Calculated properties

## ZnCdSSe [P3m1], under 4 GPa pressure
PBEsol results
volumetric strain: -5.672 %

## Zn3Ge2 [P4/mbm], under 16 GPa pressure
PBE results
volumetric strain: -16.53 %

## ScIn2GaO6 [P-6m2], at 6 GPa
PBE results
volumetric strain: -3.456 %

## Ba2TaZrO6 [P4/mmm], at 7.5 GPa
PBEsol results
volumetric strain: -3.817 %

## Hf2CaBaO6 [P4/mmm], under 6 GPa pressure
PBE results
volumetric strain: -3.455 %

## SnCdCa2Cl8 [P4mm], under 4.5 GPa pressure
PBE+D3(BJ) results
volumetric strain: -11.95 %

## Zr2Si3C3Sn2 [P3m1], under 6 GPa pressure
r²SCAN results
volumetric strain: -4.586 %

## ZrHf5N6 [P-6m2], under 4 GPa pressure
r²SCAN results
volumetric strain: -1.368 %

## Ti3CaSr2O9 [P4/mmm], under 1.5 GPa pressure
PBEsol results
volumetric strain: -0.784 %

## 24R-SiC [R3m], at 4 GPa
PBE results
volumetric strain: -1.799 %

## NaZn2 [P6/mmm], at 16 GPa
PBEsol results
volumetric strain: -21.88 %

## Pb5Ge2Si5 [P3m1], under 4 GPa pressure
LDA results
volumetric strain: -6.453 %

## B2NP [P-6m2], at 2 GPa
r2SCAN+D3(BJ) results
volumetric strain: -5.949 %

## Al3Zr4C6 [P63/mmc], under 10 GPa pressure
r²SCAN results
volumetric strain: -4.295 %

## W2S3Se [P3m1], under 1.5 GPa pressure
PBE+D3(BJ) results
volumetric strain: -2.514 %

## CdPbSe2 [R3m], under 2 GPa pressure
PBEsol results
volumetric strain: -4.773 %

## NbTaLi2O6 [P4/m], under 1.5 GPa pressure
PBE results
volumetric strain: -1.012 %

## BiSb3Se3Te3 [R3m], under 4.5 GPa pressure
r2SCAN+D3(BJ) results
volumetric strain: -9.186 %

## Ga2NP [R3m], under 9 GPa pressure
PBE results
volumetric strain: -7.361 %

## GeSb2Se2Te2 [R-3m], under 4 GPa pressure
PBEsol results
volumetric strain: -5.896 %

## TiHfSr2O6 [P4/mmm], under 5 GPa pressure
PBEsol results
volumetric strain: -2.609 %

## TaSi2CGe2 [P3m1], under 12 GPa pressure
PBEsol results
remark: doubtful: the cells may differ in a second way, such as a distortion that only some of them made, so their differences needn't come from the stated change
volumetric strain: -8.025 %

## TaPbTe3 [P63/mmc], under 2 GPa pressure
PBEsol results
volumetric strain: -3.486 %

## AlB2-type hafnium diboride [P6/mmm], under 8 GPa pressure
PBEsol results
volumetric strain: -2.834 %

## SrZrO3 (strontium zirconium trioxide) [P4mm], under 9 GPa pressure
PBE results
volumetric strain: -5.565 %

## LiNaClBr [R3m], under 0.5 GPa pressure
PBE results
volumetric strain: -1.924 %

## MgGaAlO4 [R3m], under 6 GPa pressure
PBEsol results
volumetric strain: -3.052 %

## Mg2Li2CO [R3m], under 1.5 GPa pressure
PBEsol results
volumetric strain: -1.855 %

## HfAl2CaO6 [R32], under 10 GPa pressure
r²SCAN results
volumetric strain: -4.388 %

## NbTaO5 [I4mm], under 2 GPa pressure
PBE results
volumetric strain: -1.420 %

## Sb2Te3 [R-3m], at 3 GPa
PBE+D3(BJ) results
volumetric strain: -5.719 %

## NaAlNBr [R3m], at 2 GPa
PBEsol results
volumetric strain: -9.442 %